Zn2SnSiO6 (P21/c, No. 14) / LAK / CBM effective mass 0.27 m0
GeSiO4 (Cmmm, No. 65), +2.4% axial strain in the [001] direction / PBE0@PBE / calculated bandgap energy 5.61 eV
Co2Cu3Al2 (R3m, No. 160), +0.5% biaxial strain parallel to (0001) / EAM (force field) / volume per atom 13.0 Å³ per atom
In4Si3O12 (I-43d, No. 220) / PBE / volume per atom 12.9 Å³ per atom
LaYSc2O6 (Fm-3m, No. 225) / PBE (remark: doubtful: it includes the strain energy of another functional's geometry) / heat of formation -3.19 eV atom⁻¹
Ga2AsSb (Pmc21, No. 26), -2% axial strain in the [100] direction / PBE+D3(BJ) / calculated bandgap energy 0.00 eV [experiment: unstrained GaAs0.5Sb0.5 (alloy, F-43m): band gap = 0.81 eV]
CdSSe4 (Pmn21, No. 31), -0.8% axial strain in the [100] direction / HSE06@PBE / calculated lowest direct bandgap 1.313 eV
NbMo (Cmmm, No. 65) / r2SCAN / volume per atom 16.7 Å³ per atom
Mg6ZnSe7 (R-3m, No. 166) / WC / harmonic mean of the directional hole effective masses 0.683 m0
GeSi7 (R3, No. 146), (0001) biaxial strain, ε_∥ = +2.4%, ε_⊥ = 0 / optB88-vdW / near-Fermi-level density of states (DOS, window half-width ≈ 0.2 eV) 0.086 states/eV per atom
Tl2Al2SSe3 (P3m1, No. 156), -0.8% axial strain in the [1-100] direction / PBE+D3(BJ) / volume per atom 26.1 Å³ per atom
HfSnS4 (Imma, No. 74), -0.75% biaxial strain parallel to (010) / PBE / volume per atom 23.9 Å³ per atom
CdHgZn2S4 (Cm, No. 8), under 1.5 GPa / PBE / calculated lowest direct bandgap 0.860 eV
Cu2ScAlO4 (P-6m2, No. 187), (11-20) biaxial strain, ε_∥ = +3%, ε_⊥ = 0 / PBEsol (remark: doubtful) / harmonic mean of the directional hole effective masses 2.448 m0
TiHfO4 (F-43m, No. 216), -0.5% biaxial strain parallel to (001) / PBEsol+D3(BJ)+SOC / E_strain 0.236 meV atom⁻¹ / ⟨σ_∥⟩ (tension positive) -0.277 GPa
GeScSbSe4 (I-4m2, No. 119), -2.4% axial strain in the [001] direction / PET-OMat-S (machine-learned potential) / E_strain 5.889 meV atom⁻¹ / axial stress under uniaxial loading (tensile positive) -3.238 GPa